Calculated properties

Formula & Space group & Case & Functional & Remark & Result \\
\hline
BF* dissociation to B* and F* on the Pt(111) surface & - & - & RPBE//rev-vdW-DF2 & - & ETS − EIS, with the adsorbed reactant as initial state 3.20 eV \\
Al(CH3CH(CH2)CH3)2(hfac) adsorbed on Al/Cu-terminated θ-CuAl2(101) & - & hfac: hexafluoroacetylacetonate & detailed balance with unit sticking on optB88-vdW//rev-vdW-DF2 & the same calculation in rev-vdW-DF2 missed its lab check on binding energies; the surface itself rearranges & log10 of the desorption rate constant in s⁻¹ at 200 °C -2.5; log10 of the desorption rate constant in s⁻¹ at 300 °C 1.4; log10 of the desorption rate constant in s⁻¹ at 400 °C 4.2 \\
RuSi & Pm-3m & Sb solute, chemical potentials bounded by the elemental phases or spontaneous vacancy formation, competing compounds not considered & PBEsol on r2SCAN geometries & the same calculation in r2SCAN missed its lab check & Ru-rich equilibrium activation enthalpy of diffusion via V_Si, with its most stable site as the zero of energy 2.25 eV; Q (V_Si mechanism, equilibrium, Si-rich, from the most stable site) 3.17 eV \\
ZrO2 in the tetragonal P42/nmc structure with Al replacing 6.25% of the cations and Cl replacing 3.12% of the anions & - & σ = 0, single SQS configuration, Zr30Al2O62Cl2 & r2SCAN+rVV10 & not checked against measurements & pseudocubic lattice parameter, shortest axis 5.099 Å; intermediate pseudo-cubic cell parameter 5.103 Å; max(apc, bpc, cpc) 5.248 Å \\
2H-AlN & - & lithium–silicon complex (Li_Al–Si_Al), charge -1, atom: N with 1 Si at 1.70 Å, 2 Al at 1.86 to 1.87 Å and 1 Li at 2.10 Å, 1.7 Å from the defect & r2SCAN & - & ground-state partial charge on nitrogen from Bader analysis -2.34 e; N Bader charge variation ΔQ with respect to the perfect lattice 0.06 e \\
bare tetragonal W2N(001), of the β-Mo2N type & - & etch step *NH + HF(g) → F (on 1 W) + *NH-H (HF splitting its H-F bond; once the site has reacted with 1 HF), periodic surface cell, 1.46 nm² in area & r2SCAN+rVV10 & the saddle covers only a later part of the step; the surface is metastable, as it has a lower form & ZPVE correction to the activation barrier from the adsorbed state 0.02 eV; ZPE correction to the transition-state energy (vs. separated reactants) 0.03 eV \\
Cu2Al3 & P-3m1 & free-standing 0.2 nm thick (11-20) film, 1 atomic layer & r2SCAN & not checked against measurements & excess energy with respect to bulk at 0 K 1.068 eV/atom; (E − E_bulk)/A at 0 K (A the nominal surface area) 1.21 J/m2 \\
the reaction Al(CH3O)I2* → AlI2* + CH3O* on Al-terminated D023-ZrAl3(110) & - & - & harmonic transition-state theory on optB88-vdW//rev-vdW-DF2 & the same calculation in rev-vdW-DF2 missed its lab check on barriers & lg(k_fwd/s⁻¹) at 200 °C 5.0; lg(k_fwd/s⁻¹) at 300 °C 6.4; lg(k_fwd/s⁻¹) at 400 °C 7.4; log10 of the reverse rate constant in s⁻¹ at 300 °C, per site at unit coverages 8.8; log10 of the reaction probability per gas-surface collision at 300 °C 0.0 \\
hydroxylated α-Al2O3(1-102), with 4.1 terminal OH and 4.1 bridging OH per nm², after adsorbing 1.6 HF per nm² & - & periodic surface cell, 1.22 nm² in area & r2SCAN+rVV10 & the starting surface has a lower form & highest occupied energy level in the top half of the slab with respect to vacuum -6.59 eV; LUMO energy of the top half of the slab with respect to the vacuum level -1.24 eV \\
decomposition of adsorbed WOCl4 to adsorbed WOCl3 and adsorbed Cl on silicon-terminated tetragonal WSi2(112) with 6.4 preadsorbed chlorine atoms per square nanometer & - & slab area 1.24 × 10⁻¹⁴ cm² per cell & harmonic transition-state theory on optB88-vdW//rev-vdW-DF2 & the same calculation in rev-vdW-DF2 missed its lab check on clean surfaces' barriers; the layer has a lower arrangement that the search missed; the surface itself rearranges; may include a further rebuilding of the surface; any barrier to entering the layer is left out; only an estimate, as no saddle converged; may be too fast, as any rise to the separated fragments isn't counted & log10 of the unblocked reaction probability per gas-surface encounter at 300 °C (no blocking by the layer) -4.5 \\
H_i in a-In-Sn-O (In:Sn = 5:1) & - & site-averaged & r2SCAN & a learned potential made the glass; not checked against measurements; the RPA puts such levels lower in energy; some of its traps are shallow in r2SCAN, and may ionise in a larger cell & (+/−) transition level below the conduction band -1.35 eV; (+1/-1) charge transition level below the conduction band minimum, after any downhill hop in each charge state -1.35 eV \\
low-cristobalite SiO2(101) with 4.9 single silanol groups per square nanometre & - & reaction O-Zr(MeCp)2(OMe)* + O3 → O-Zr(MeCp)(OMe)(MeCpO3)* (oxidant's insertion; following O-H* + Zr(MeCp)2Me(OMe) → O-Zr(MeCp)2(OMe)* + CH4; the grafted Zr is bonded to one O of the surface), slab model with a 1.63 nm² lateral cell & rev-vdW-DF2//r2SCAN+rVV10 & not checked against measurements; one determinant describes ozone poorly & Ea from the adsorbed state 0.10 eV; ΔETS with reactants at infinite separation as reference -0.55 eV; barrier of the reverse reaction, largest rise from a local minimum to a saddle point 0.33 eV; overall energy barrier (largest rise from any state to a later one) 0.10 eV \\
clean p(2×2)-reconstructed Ge(100) surface with asymmetric (buckled) dimers after uptake of 7.8 Cl atoms/nm² & - & removal of one surface atom as GeCl2(g), periodic surface cell, 1.28 nm² in area & HSE06//r2SCAN+rVV10 & not checked against measurements; a rebuilt layer, which a real surface needn't reach; an upper bound & energy cost of removal at the easiest site found, with any ligands abstracted from the surface 0.49 eV \\
Si dangling bond plus S, back-bonded to two Si and one O, near the interface of a HfO2/SiO2 stack on Si(001) & - & interface 1 (SiO2 on the upper Si(001) face), 0.6 Å into the Si & HISS & one site in one model; shallow levels aren't counted; a lower structure may be missing; the passivant also bonds to other atoms; its rebonding leaves an atom further out short of a bond & ground-state charge state in the p-type limit (EF at the Si VBM) 0.00 e; stable charge state with the Fermi level at the conduction band minimum of Si -1 e \\
W & Im-3m & ordered alloy with As substituting for 1 of 16 W atoms, neutral W15As supercell, space group Pm-3m, uniaxial tension along [100], transverse stresses relaxed & r2SCAN & - & transverse strain along [010] at 14.2% tensile strain -4.5 %; transverse strain along [010] at 15% tensile strain -4.8 %; transverse strain along [010] at 16.2% tensile strain -5.3 %; transverse strain along [010] at 17.5% tensile strain -5.8 % \\
Sb-doped Σ13 (431)[-111] symmetric tilt grain boundary in bcc Mo & - & solute concentration at the boundary of 1 atom/1.01 nm² & r2SCAN & only its sign was checked against measurements & effect of solute on work of separation, per solute atom, Rice-Wang (positive = cohesion-enhancing, negative = embrittling), without solute rearrangement to other surface sites -1.94 eV; areal change in separation energy caused by the solute, with no solute rearrangement to other sites on the fracture surface -0.31 J/m2 \\
H-terminated Si(110) (one H per surface Si atom) & - & etch step (*Si)(*SiH)2Si(NH2) + H2O(g) → (*Si)(*SiH)Si(NH2)(OH) + *SiH2 (H2O breaking the Si-Si chain bond), simulation box with 1.25 nm² in-plane area & transition-state theory on HSE06-D3(BJ)//r2SCAN+rVV10 with a CCSD(T) cluster correction & r2SCAN+rVV10 missed its lab check on barriers & log10 of the reaction rate per free site in s⁻¹ from the gas phase at 1 Torr and 25 °C -34.9; log10 of the reaction rate per free site in s⁻¹ from the gas phase at 1 Torr and 250 °C -19.2; log10 of the reaction rate per free site in s⁻¹ from the gas phase at 1 Torr and 600 °C -10.7; log10 k (k in s⁻¹, reaction from the adsorbed state, 25 °C) -29.1; log10 k (k in s⁻¹, reaction from the adsorbed state, 250 °C) -12.1 \\
CoSi2 & Fm-3m & phosphorus at an interstitial site (P_i), most stable, P replaces an Co atom and kicks it out, 1 Co and 8 Si around P, host Co displaced off lattice sites, P chemical potential from P2 molecules in the gas phase & RPBE on rescaled r2SCAN geometries & not checked against measurements & heat of solution without zero-point correction 0.41 eV; E_sol incl. r2SCAN ZPE 0.44 eV \\
zinc blende GaN with Sr on 4.17% of the cation sites and Sn on 4.17% of the cation sites & - & stress-free, one quasi-random Ga44Sr2Sn2N48 cell & HSE06 on r2SCAN+rVV10 geometries & not checked against measurements & valence band edge relative to the wurtzite VBM, with levels aligned at the anions 0.49 eV; CBM relative to wurtzite CBM (aligned at the anions) -0.22 eV \\
amorphous InGaZnO_x (In/Ga/Zn molar ratio 4/1/1) & - & O atom (neighbours Ga at 1.88 Å (which has 4 O), In at 2.20 Å (5 O), In at 2.22 Å (6 O), In at 2.32 Å (6 O)), no defects, quench #7, broadening = 1 eV, energy calibrated to expt. ZnO peak & r2SCAN with half a core hole & such values missed their lab check; a learned potential made the glass & oxygen K-edge XAS onset (0.25 Mb cross-section threshold) 532.42 eV; intensity-weighted mean energy of the O K-edge absorption (528–548 eV) 538.51 eV; location of the 1st of 3 maxima in the O K-edge absorption cross-section 534.1 eV; O K-edge photoabsorption peak location (no. 2 of 3) 537.2 eV; E_peak (O K-edge absorption, peak 3 of 3) 540.4 eV \\
reaction CH3OH* → CH3O* + H* on Ru(0001) precovered with 1.3 hfac per nm² & - & 1.59 nm² cell, hfac: hexafluoroacetylacetonate & harmonic transition-state theory on rev-vdW-DF2 & this method missed its lab check on clean surfaces' barriers; the barrier may be too high, as the path starts above the reactants' lowest state & lg(k_fwd/s⁻¹) at 200 °C 3.5; lg(k_fwd/s⁻¹) at 300 °C 5.3; lg(k_fwd/s⁻¹) at 400 °C 6.6; log10 of the reverse rate constant in s⁻¹ at 300 °C, per site at unit coverages 0.1 \\
Y segregant at the Al-terminated Mo(110)/α-Al2O3(0001) coincidence interface & - & substituting on the most compressed Mo site, one solute atom per 0.77 nm², matched at 11:4 surface cells, rotated by 7.1°, Al2O3 strained by 2.4% and -3.9% & r2SCAN & not checked against measurements; an idealized interface, with no sites tried inside the Al2O3; the cell's two interfaces act on each other across the thin layer & solute binding energy relative to a substitutional site in bulk Mo, negative if bound -1.34 eV \\
tetragonal (P42/nmc) ZrO2 doped with Mg on 3.12% of the cation sites, with compensating vacancies on 1.56% and uncompensated vacancies on 1.56% of the O sites & - & σ = 0, single SQS configuration, Zr31MgO62 & PBEsol & not checked against measurements & one third of the trace of the optical dielectric tensor 5.79 \\
cubic Sc2O3 & Ia-3 & magnesium–nitrogen complex (Mg_Sc–N_O), charge +1, C1 symmetry, local vibrational mode: the only one, mainly a stretch of O-N & r2SCAN & its lab check passed, but had no case like this & mode frequency (harmonic) 983 cm-1; ν̃_harm (¹⁴N → ¹⁵N at the defect's N) 965 cm-1; harmonic frequency ω with an O atom 1.41 Å away from the defect's N labeled as ¹⁸O instead of ¹⁶O 959 cm-1 \\
Mo2C & Pbcn & gallium dopant on a molybdenum site (Ga_Mo) & optB86b-vdW on r2SCAN geometries & not checked against measurements & solution energy of Ga relative to bulk Ga and bulk Mo 1.82 eV \\
all-amorphous Al2O3-on-InGaZnO4 stack & - & O atom (bonded to 1 H at 0.96 Å, 1 Zn at 2.20 Å and 1 In at 2.21 Å; bonded to the added H; 4.7 Å into the amorphous InGaZnO4 from the interface) at a Ga vacancy with added 2 H (charge -1; 2.3 Å into the amorphous InGaZnO4 from the interface) in a stack & HSE06 ΔSCF & atoms' shifts narrowly missed their lab check; one small model of the interface; includes a wider rearrangement of the stack; an unsure alignment; the passivant doesn't stay bonded at the defect & change in the same atom's O 1s binding energy on introducing the defect 1.79 eV \\
amorphous ternary oxide containing indium and gallium in a mole ratio of 1 to 1 & - & In atom (with a share of the trapped electrons; neighbours O at 2.13 and 2.21 Å; nearest metal Ga at 3.15 Å; 2.82 Å from the defect) at interstitial H (charge -1; as a hydroxyl; nearest metals Ga at 2.4 Å, In at 2.7 Å, In at 2.8 Å, Ga at 3.0 Å and Ga at 3.1 Å) & HSE06 ΔSCF on r2SCAN geometries & not checked against measurements; a learned potential made the glass; it may ionize in a larger cell; metals trap two of the electrons, and in HSE06 such forms are almost never as stable as charge +1; without the cell's charged background, about 0.2 eV higher per unit of positive charge & In 3d XPS binding energy shift vs. the mean over In atoms in the defect-free film -0.99 eV \\
BaF2 & Fm-3m & fluorite-type structure, in tension along [111], other stresses relaxed & r2SCAN & - & length of the most stretched Ba–F bond at 0% tensile strain 2.682 Å; length of the most stretched Ba–F bond at 1% tensile strain 2.700 Å; length of the most stretched Ba–F bond at 2.5% tensile strain 2.728 Å; length of the most stretched Ba–F bond at 5% tensile strain 2.781 Å; length of the most stretched Ba–F bond at 7.5% tensile strain 2.842 Å; length of the most stretched Ba–F bond at 10% tensile strain 2.911 Å \\
oxidation of the Si–H bond in SiH3-H by ClO⁻ in water & - & multistep oxidation in 1 M etchant with 3 extra explicit solvent waters & DLPNO-CCSD(T)/CBS//B3LYP-D4 plus ωB97M-V/SMD solvation & this method missed its lab check; only the oxidant's O transfer was searched, and its Cl transfer may be much faster & Gibbs energy of activation at 25 °C taken as the largest increase from the reactants or any preceding minimum 89.4 kJ/mol; base-10 logarithm of the per-bond Eyring rate in s⁻¹ at 25 °C and an etchant concentration of 1 mol L⁻¹ -2.9 \\
H_i in a-In-Sn-Zn-O (In:Sn:Zn = 4:1:1) & - & In–H–In bridge in charge state -1, bonds of 1.78 and 1.80 Å, min. H···O separation 2.27 Å & r2SCAN & a learned potential made the glass; this method's wavenumbers just missed their lab check & top harmonic frequency among the H vibrations 1891 cm-1; Bader charge of the hydrogen atom -0.40 e \\
[Fe(C3H3O4)(H2O)5]⁺(aq) & - & octahedral, quintet, ligand bound by 1 carboxyl O, protonated at carboxyl O; ligand, in any protonation state: malonate & ωB97M-V/SMD//B3LYP-D4 with no outer waters & - & ε_HOMO -8.625 eV; LUMO level (possibly a diffuse orbital) 0.459 eV; continuum solvation free energy ΔG_solv -363.2 kJ/mol; dipole moment (origin at the center of mass) 15.30 D \\
the gas-phase dissociative electron attachment e⁻ + SnEt2Cl → SnEtCl + C2H5⁻ & - & - & CCSD(T)//ωB97X-D3(BJ) & not checked against measurements & Eth (thermochemical, 0 K) 1.48 eV \\